First-principles data

HSE (33% exact exchange) defect energies in mass action gives SnSe doped to 10^17.5 cm⁻³ with sodium and grown at 480 °C with the anion chemical potential a fraction 1 of the way from the anion-poor to the anion-rich limit (remark: in holes, at the solubility limit) a doping limit in cm⁻³ (log10) of 19.56.

VASP (PBEsol with hybrid band edges) gives ZnTe doped to 10^18.8 cm⁻³ with phosphorus and grown at 1000 °C with the anion chemical potential a fraction 0.3 of the way from the anion-poor to the anion-rich limit (remark: in holes, at the solubility limit) a doping limit in cm⁻³ (log10) of 19.30.

Our DFT code (r²SCAN) predicts that ZnTe with 45% CdTe, doped with 10^17 cm⁻³ As, grown at 900 °C with anion share 0 (remark: in holes, at the solubility limit) has a doping limit in cm⁻³ (log10) of 20.05.

Our DFT code (r²SCAN) gives ZnTe, doped with 10^17.4 cm⁻³ As, grown at 950 °C with anion share 0.5 (remark: in holes, at the solubility limit) a doping limit in cm⁻³ (log10) of 20.17.

HSE06 defect energies with mass action gives WS2 with 20% MoS2, doped with 10^20.56 cm⁻³ Ta, grown at 1100 °C with anion share 0.6 and 10^−4 bar of hydrogen, annealed at 675 °C (remark: hydrogen from H2 or its compound with the anion, whichever gives it the lower chemical potential; in holes, at the solubility limit) a doping limit in cm⁻³ (log10) of 20.75.

VASP (PBEsol) predicts that germanium (dopant: gallium, concentration: 10^15.1 atoms/cm³, growth temperature: 600 °C) (remark: in holes, at the solubility limit) has a doping limit in cm⁻³ (log10) of 20.76.

Our DFT code (r²SCAN) gives WSe2 doped to 10^20.7 cm⁻³ with tantalum and grown at 400 °C with the anion chemical potential a fraction 0.55 of the way from the anion-poor to the anion-rich limit (remark: in holes, at the solubility limit) a doping limit in cm⁻³ (log10) of 20.27.

VASP (PBEsol with hybrid band edges) predicts that Ge with 35% Si, doped with 10^19.5 cm⁻³ In and 10^20 cm⁻³ Sn, grown at 550 °C with 10^0 bar of hydrogen (remark: in holes, at the solubility limit) has a doping limit in cm⁻³ (log10) of 17.07.